Simulation summary

gaseous AsH2(OiPr) (name: isopropoxyarsine) was studied in ωB97M-V//ωB97X-D3(BJ) (remark: the ion is at best metastable), where its arsenic 4p content of the orbital containing the added electron in the relaxed negative ion equals 68 %, its oxygen 2p content of the orbital containing the added electron in the relaxed negative ion equals 18 %, its weight of the relaxed anion's excess-electron orbital outside the span of the occupied free-atom shells equals 7 % and its √⟨r²⟩ of the excess-electron orbital at the anion's equilibrium structure equals 2.2 Å.
Within r²SCAN+rVV10 with PBEsol's Born charges and ε∞, RP Ba4Hf3O10 (stress-free, space group I4/mmm, the ideal Ruddlesden-Popper cell's axes a ≤ b, single domain at 0 K and fixed strain) is found to have a static dielectric tensor component ε_aa of 32.5, a b-axis static k value of 32.5 and a static k value in the c direction of 23.2.
Within HSE06 ΔSCF on r²SCAN geometries, an In atom (with a share of the trapped electrons; neighbours O at 2.16, 2.23, 2.28 and 2.42 Å; nearest metal In at 2.86 Å; 3.99 Å from the defect) at interstitial H (charge -1; as a hydroxyl; nearest metals Zn at 2.5 Å, Zn at 2.5 Å, In at 2.6 Å, Ga at 2.7 Å and Ga at 2.9 Å) in reduced-density amorphous InGaZnO4 (ρ = 5.53 g cm⁻³) (remark: not checked against measurements; a learned potential made the glass; metals trap two of the electrons, and in HSE06 such forms are almost never as stable as charge +1; without the cell's charged background, about 0.2 eV higher per unit of positive charge) is found to have an indium 3d core-level binding energy minus its mean value in the film without defects of 0.08 eV.
the asymmetric 48.6° grain boundary (2 -5 0)/(-14 -1 8) (Σ87) in fluorite CoSi2 was studied in r²SCAN + Landauer transport (remark: this method missed its lab check on pure metals' clean boundaries; without spin, though a magnetic state lies lower), where its area-normalized resistance equals 2.77 fΩ m², its 1 − T̄ for electrons incident from the (2 -5 0) grain (T̄ = mean transmission probability) equals 68.6 %, its 1 − T̄ for electrons incident from the (-14 -1 8) grain (T̄ = mean transmission probability) equals 69.2 % and its Landauer conductance per unit area equals 0.2484 ×10¹⁵ S/m².
Within CCSD(T)//ωB97X-D3(BJ), the gas-phase ion-pair formation e⁻ + SiHMe3 → SiMe3⁺ + H⁻ + e⁻ (remark: not checked against measurements) is found to have an E_th (thermochemical, 0 K) of 9.54 eV.
Within rev-vdW-DF2, the reaction Mo((CH3)3CN)(N(CH3)2)2* → Mo(N(CH3)2)2* + (CH3)3CN* on Mo(110) (remark: the saddle has no imaginary mode on a rigid slab) is found to have a Mo-N bond length in the transition state (breaking bond) of 3.23 Å, a q_Bader(ads) at the TS of -1.37 e and a zero-point energy correction to the forward activation energy of -0.04 eV.
Aniline adsorbed on (0001)-oriented 4H-SiC whose topmost Si atoms each carry one chemisorbed H (0.98 nm² cell, gas at 10 Pa) was studied in transition-state theory on ωB97M-V//r²SCAN+rVV10 (remark: not checked against measurements; on the hexagonally stacked one of this polytype's two terraces), where its lg θ_eq for molecular adsorption at 250 °C, with no reactions considered equals -7.6.
Within r2SCAN, oxygen trapped by the rhodium vacancy in orthorhombic RhSi (Pnma) (O next to 3 Si, including the vacancy's formation, O taken from H2O with release of H2, removed Rh referred to the pure element) (remark: not checked against measurements) is found to have a solution energy E_sol excluding zero-point energy of 2.75 eV and an E_sol (with ZPE) of 2.54 eV.
a Si dangling bond (three O back bonds) near the SiO2/Si(001) interface (model 2) (2.6 Å into the amorphous SiO2 from interface 1, total charge 0, reaction: Si• + H2 → Si-H + H) was studied in r2SCAN (remark: one path at one site in one model; the reactants have a lower arrangement; the products have a lower arrangement; only H's modes are counted; the same calculation in HSE06 missed its lab check), where its ZPE correction to the forward barrier (H) equals -0.121 eV, its forward-barrier shift from zero-point motion with deuterium equals -0.086 eV, its change in reverse barrier height due to zero-point energy, H case equals -0.044 eV, its ZPVE correction to the reverse reaction barrier with D equals -0.031 eV, its ZPE(final state) − ZPE(initial state), H isotope equals -0.078 eV and its ZPE correction to the reaction energy (D) equals -0.055 eV.
The removal of one surface atom as SnF4(g) on hydroxylated rutile SnO2(110), with 4.7 terminal OH and 4.7 bridging OH per nm², after replacing 4.7 OH per nm² by F (1.29 nm² cell) was studied in rev-vdW-DF2//r²SCAN+rVV10 (remark: not checked against measurements; an upper bound; sensitive to the slab's thickness), where its removal energy at the easiest site found, with any ligands taken from the surface equals 7.57 eV.
Within r²SCAN + Boltzmann transport, fcc Rh(111) roughened by a compact island of about half a monolayer of its own atoms (100 Å² surface cell) (remark: this method missed its lab check) is found to have a fraction of drift momentum lost in surface scattering, 1 - p (0 if specular) of 0.877 and a Δρ·d per surface, thick-film limit of 4.55 μΩ cm nm.
the second intermediate in the aqueous cleavage of the Si-Ge bond of SiH(OH)2-GeH3 (a cluster model of SiGe) by HF2⁻ (3 further explicit waters, etchant at 1 mol/L, associative path; at this point: with the bond broken and a new group on the center) was studied in ωB97M-V/SMD//B3LYP-D4, where its partial charge on the central Si from IAO population analysis equals 1.74 e, its leaving-germanium IAO charge equals -0.34 e and its Wiberg bond order of the new Si–F bond equals 0.60.
A Ga atom (bonded to 4 O; 2.87 Å from the defect) at interstitial H (charge -1; as H on metal; nearest metals Ga at 1.6 Å, Ga at 2.5 Å, In at 2.7 Å, Ga at 2.9 Å and Ga at 3.4 Å) in amorphous In-Ga-Zn-O (In:Ga:Zn = 1:4:1) was studied in LAK on r²SCAN geometries (remark: such values missed their lab check; a learned potential made the glass; usually not the lowest form at this charge), where its ⁷¹Ga quadrupole coupling C_Q (eQV_zz/h) equals -14.9 MHz.
Within transition-state theory on RPBE with r²SCAN+rVV10's prefactor, a single Ru adatom on Cu(111) with Sb in a quarter of its top layer (remark: not checked against measurements; the adatom is metastable, as it's lower once it enters or rearranges the surface; the added element's arrangement is assumed) is found to have a k_hop per path along the easiest direction (T = 25 °C) of 1.6e+06 s⁻¹, a k_hop per path along the easiest direction (T = 100 °C) of 2.8e+07 s⁻¹, a k_hop per path along the easiest direction (T = 250 °C) of 7.3e+08 s⁻¹ and a k_hop per path along the easiest direction (T = 400 °C) of 4.4e+09 s⁻¹.
Within r²SCAN-D4//ωB97X-D3(BJ), the YI2⁺ + OH + 2e⁻ channel in electron ionization of gas-phase YI2(OH) (remark: not checked against measurements) is found to have an E_th (thermochemical, 0 K) of 11.92 eV.
The reaction SiMe3(NHSiMe3) → C6H18NSi2* + H* (by C-H scission; SiMe3(NHSiMe3) = hexamethyldisilazane) on bare W(110) (1.13 nm² cell, gas at 10 Pa) was studied in transition-state theory on optB88-vdW//r²SCAN+rVV10 (remark: r2SCAN+rVV10 missed its lab check on sticking probabilities; assumes that the H is carried off), where its log10 of the net rate per site in s⁻¹ at 150 °C, for this reaction in the absence of competing ones equals 2.9, its log10 of the net rate per site in s⁻¹ at 250 °C, for this reaction in the absence of competing ones equals 1.8, its log10 of the net rate per site in s⁻¹ at 350 °C, for this reaction in the absence of competing ones equals 1.0 and its log10 of the net rate per site in s⁻¹ at 450 °C, for this reaction in the absence of competing ones equals 0.5.